With DFT-r2SCAN, we obtain for intermetallic HfZrCu3 (Cmcm) a density of states N(E) averaged over approximately EF ± 0.2 eV of 0.687 states/eV per atom.
With PBEsol+SOC, we obtain for Ni5Ge (Cmmm) a density of states N(E) averaged over approximately EF ± 0.2 eV of 1.280 states/eV per atom, a maximum local spin moment of 0.132 μB and a maximum magnitude of the site-projected orbital moment of 0.012 μB.
Calculations on an atomically thin sheet of molybdenum rhenium selenide MoReSe4 (Pmmn) (1 layer) with r²SCAN+D3(BJ) yield a density of states N(E) averaged over approximately EF ± 0.2 eV of 0.451 states/eV per atom.
With DFT-PBEsol, we obtain for the (11-20) face of intermetallic CoPt2Cu2 (R3m) (4.0 Å film) a density of states N(E) averaged over approximately EF ± 0.2 eV of 1.081 states/eV per atom, a spin polarisation near the Fermi level of -52.71 % and a maximum local spin moment of 2.010 μB.
With DFT (LDA), we obtain for a sheet of ScGeTe3 (P21/m) (1 layer) a density of states N(E) averaged over approximately EF ± 0.2 eV of 0.403 states/eV per atom.
Calculations on a slab cut parallel to the (100) plane of intermetallic NiAl2 (about 8 Å thick ({100} on the underlying tetragonal axes), with Ga for the outermost Al) with DFT-PBEsol (remark: doubtful) yield a density of states N(E) averaged over approximately EF ± 0.2 eV of 0.364 states/eV per atom.
With rev-vdW-DF2, we obtain for the (010) face of intermetallic HfPt3Pd4 (Immm) (6.0 Å film) a density of states N(E) averaged over approximately EF ± 0.2 eV of 1.053 states/eV per atom.
With DFT-HSE06, we obtain for a slab cut parallel to the (11-20) plane of intermetallic NiCuAl3 (about 8 Å thick, with Mg for the outermost Al) a density of states N(E) averaged over approximately EF ± 0.2 eV of 0.339 states/eV per atom.
Calculations on intermetallic MnCuGa (P-62m) with DFT-HSE06 yield a density of states N(E) averaged over approximately EF ± 0.2 eV of 0.289 states/eV per atom, a spin polarisation near the Fermi level of -25.18 % and a maximum local spin moment of 4.199 μB.
With DFT-r2SCAN, we obtain for the (110) face of intermetallic MgZrNi2 (Fm-3m) (8.7 Å film) a density of states N(E) averaged over approximately EF ± 0.2 eV of 0.675 states/eV per atom.
Calculations on the (100) face of magnesium lanthanum palladium silicide MgLaPdSi2 (I-4m2) (6.3 Å film) with DFT-HSE06 yield a density of states N(E) averaged over approximately EF ± 0.2 eV of 0.503 states/eV per atom.
Calculations on the (10-10) face of intermetallic SrIn5 (P6/mmm) (9.0 Å film) with DFT-HSE06 yield a density of states N(E) averaged over approximately EF ± 0.2 eV of 0.367 states/eV per atom.
With DFT-r2SCAN, we obtain for the (110) face of intermetallic Zr4AuIn3 (P4/mmm) (11.0 Å film) a density of states N(E) averaged over approximately EF ± 0.2 eV of 0.882 states/eV per atom.
With TASK, we obtain for the (100) face of LaRhPdSbAs (P4/nmm) (17.9 Å film) a density of states N(E) averaged over approximately EF ± 0.2 eV of 0.460 states/eV per atom.
Calculations on the (110) face of intermetallic Ba2SrMg (P4mm) (12.0 Å film) with DFT-r2SCAN (remark: doubtful) yield a density of states N(E) averaged over approximately EF ± 0.2 eV of 1.390 states/eV per atom.
Calculations on the calcium nickel aluminum silicide Ca3NiAl3Si2 (P-62m) with HISS (remark: doubtful) yield a density of states N(E) averaged over approximately EF ± 0.2 eV of 0.337 states/eV per atom.
With DFT-PBEsol, we obtain for the (010) face of ordered Ta0.5Nb0.5W3 (Imm2) (6.7 Å film) a density of states N(E) averaged over approximately EF ± 0.2 eV of 0.960 states/eV per atom.
With DFT-PBEsol, we obtain for the (11-20) surface of Hf2Ti2C3N (R-3m) (7.9 Å film) a density of states N(E) averaged over approximately EF ± 0.2 eV of 0.303 states/eV per atom.
With DFT (LDA), we obtain for intermetallic LaSc2Ga2 (I4/mmm) a density of states N(E) averaged over approximately EF ± 0.2 eV of 0.934 states/eV per atom.
Calculations on the (100) surface of RuNi4Al5 (C2/m) (5.9 Å film) with HISS yield a density of states N(E) averaged over approximately EF ± 0.2 eV of 0.281 states/eV per atom.
Calculations on the (100) face of intermetallic NiAgCu2 (I4/mmm) (3.7 Å film) with HISS yield a density of states N(E) averaged over approximately EF ± 0.2 eV of 0.336 states/eV per atom.
With rMS-RPBEl, we obtain for the (001) face of hafnium cobalt nitride Hf2CoN2 (I4/mmm) (5.8 Å film) a density of states N(E) averaged over approximately EF ± 0.2 eV of 0.237 states/eV per atom and a maximum local spin moment of 0.985 μB.
Calculations on IrPt4Ni5 (P4/mmm) with DFT-HSE06 yield a density of states N(E) averaged over approximately EF ± 0.2 eV of 0.404 states/eV per atom, a spin polarisation near the Fermi level of -32.96 % and a maximum local spin moment of 1.273 μB.
Calculations on a slab cut parallel to the (100) plane of calcium nickel germanide Ca2Ni2Ge (about 9 Å thick (on the ordered crystal's own axes), with Ba for the outermost Ca) with HSE03 yield a density of states N(E) averaged over approximately EF ± 0.2 eV of 0.556 states/eV per atom.